DFT results

| Compound | Symmetry | Case | Functional | Result |
|---|---|---|---|---|
| Co3Ga12Ir | Amm2 | - | MACE-MPA-0 (machine-learned potential) | ΔE_f -0.30 eV per atom |
| Sc7Cl10 | C2/m | P substituting for Cl (site 2 of 5), 1 in 20 | AM05 | N(E) within ~0.4 eV of E_F 0.595 states/eV per atom |
| HfZrSi2O8 | I-4m2 | neutral Si vacancy (site 1 of 2), 36-atom cell | GGA-PBEsol | cell spin magnetic moment 4 μ_B; largest local spin magnetic moment μ_spin 0.709 μ_B |
| ordered In0.5Ga0.5N | P3m1 | (11-20)-oriented surface, 10.1 Å film | GGA-PBEsol | CBM depth below vacuum 4.70 eV |
| Na2ZnBr4 | Pnma | neutral Br vacancy (site 1 of 3), 28-atom cell, from the pure elements | GGA-PBEsol | energy of formation 3.45 eV |
| Ag3PbSi2Y3 | P-6 | - | DFT-LDA | calculated bandgap 0.00 eV |
| InBPSb | P3m1 | - | r²SCAN | average electron effective mass 0.26 m0 |
| NbPdS6Ta | Cm | 2D slab, 1 layer | PBE+D3(BJ) | cleaving energy 0.52 J m⁻² |
| In4NSb3 | P-43m | - | GGA-PBE | ΔE_f 0.12 eV per atom |
| Cs4IBr3 | Im-3m | - | GGA-PBE | bulk modulus K 11 GPa |
| LiNCO | Cm | - | GGA-PBEsol | average electron effective mass 0.70 m0 |
| CdCl2-type Cl2Co | R-3m | 2D slab, 3 layers | rVV10 | ionisation energy 6.59 eV |